Computed values

formula, space group, system, method, remark, result
Ag3Cl2Br, Immm, "(100) surface, 8.0 Å film", DFT (PBE), -, conduction band minimum below the vacuum level 4.61 eV
GeHf4O16Si3, P-43m, -, DFT (PBEsol), doubtful: it includes the strain energy of another functional's geometry, heat of formation -2.86 eV atom⁻¹
Co2In9K, P6/mmm, -, DFT (PBEsol), -, heat of formation -0.10 eV atom⁻¹
ordered Mg2Si0.5Ge0.5(11-20) slab, R-3m, d_slab = 11.2 Å, DFT (PBEsol), -, conduction band minimum below the vacuum level 3.81 eV
B4N3P, R-3m, "sheet, layer count 5", r2SCAN+D3(BJ), doubtful, ionization potential 5.95 eV
ordered Mg0.5Cd0.5Te, P3m1, "neutral Mg monovacancy, 36-atom supercell, referenced to the pure elements", DFT (PBE), doubtful: it includes the strain energy of another functional's geometry, formation energy 3.53 eV
Be3MgO4, Cm, -, DFT (PBE), -, average ε∞ 3.094; long-wavelength refractive index n∞ averaged over polarisation directions 1.759
Ge2IrNi, Pmn21, -, MACE-MPA-0 (machine-learned potential), -, incompressibility 150 GPa
PtSe8Sn3, P2/m, -, PBE+D3(BJ), -, a-axis lattice constant 6.618 Å; b-axis length 3.834 Å; cell length c 11.36 Å
CsI, -, "(110) film, thickness of about 11 Å, with substitution of the outermost Cs by Tl", r2SCAN+D4, -, theoretical band-gap energy 3.16 eV
AlInPSb(11-20) slab, P3m1, d_slab = 6.4 Å, DFT (PBE), -, conduction band minimum below the vacuum level 4.59 eV
Ta2AsP, Imm2, "(010) surface, 5.1 Å film", DFT (PBE), -, surface energy per unit area 2.57 J/m^2